Formula; Case; Theory; Remark; Result
SiH3OC(CH3)(CHC(CH3)(O))* → SiH2OC(CH3)(CHC(CH3)(O))* + H* on Mo(321); -; harmonic transition-state theory on rev-vdW-DF2; "this method missed its lab check on barriers; a lower, chelated state may have been missed; it probably has a faster way to split"; "log₁₀ of the forward rate constant k_f (s⁻¹) at 200 °C 11.8; log₁₀ of the forward rate constant k_f (s⁻¹) at 300 °C 12.0; log₁₀ of the forward rate constant k_f (s⁻¹) at 400 °C 12.1"
surface reaction SiOC(CF3)(CHC(CF3)(O))(ads) → hfac(ads) + Si(ads) on Ir(211); hfac: hexafluoroacetylacetonate; harmonic transition-state theory on optB88-vdW//rev-vdW-DF2; the same calculation in rev-vdW-DF2 missed its lab check on barriers; "log₁₀ of the forward rate constant k_f (s⁻¹) at 200 °C 1.3; log₁₀ of the forward rate constant k_f (s⁻¹) at 300 °C 3.5; log₁₀ of the forward rate constant k_f (s⁻¹) at 400 °C 5.0; log10 of the site-normalized backward rate constant in s⁻¹ at unit coverages, 300 °C 5.4"